crystal  symmetry  case  functional  remark  result  measured
hexagonal LaIrCd  P-62m, hexagonal  -  PET-OMat-S (machine-learned potential)  -  K_0 89 GPa  -
B1 CsBr  -  (001) facet, 14.4 Å film  LDA  -  ionization potential (IP) 5.67 eV  CsBr (Pm-3m): ionisation energy = 7.29 eV (photoelectric threshold)
orthorhombic TaVC2  Pmm2, orthorhombic  -  PBE  -  unit cell dimension a 2.795 Å; unit cell dimension b 2.971 Å; unit-cell parameter c 5.094 Å; ρ 10.05 g/cm^3; nearest-neighbor distance averaged over all atoms 2.182 Å; average nearest-neighbor distance around C (CN = 6) 2.206 Å  -
orthorhombic SrH4O3  Pmc21, orthorhombic  yttrium substitutional on strontium, 1 in 4  LDA  doubtful  total spin moment m_s of the cell 0.001 μB; max. atomic spin moment m_s 0.000 μB  -